DFT results

[DFT (r2SCAN)] CaLa4Mg5 in P4/mmm: magnetisation = 0.005 T, spin polarisation at Fermi level = 15 %
[DFT (r2SCAN)] Y3NiIn3Ge2 in P-62m, no. 189: plasma frequency = 2.86 eV, rms Fermi velocity = 3.75 ×10⁵ m/s, resistivity times mean free path = 25.3 ×10⁻¹⁶ Ω m²